DFT results

With harmonic transition-state theory on optB88-vdW//rev-vdW-DF2, we obtain for the reaction Rh(cod)(Cp)* → Rh(cod)* + (Cp)* on Rh(211) precovered with 7.9 NH per nm² (1.78 nm² cell, cod: 1,5-cyclooctadiene) (remark: the same calculation in rev-vdW-DF2 missed its lab check on clean surfaces' barriers; may be too fast, as any rise to the separated fragments isn't counted) a log10 of the forward rate constant in s⁻¹ at 200 °C of -9.4, a log10 of the forward rate constant in s⁻¹ at 300 °C of -5.6, a log10 of the forward rate constant in s⁻¹ at 400 °C of -3.0 and a log10 of the reactive sticking probability at 300 °C, assuming no blocking by the layer of -13.2.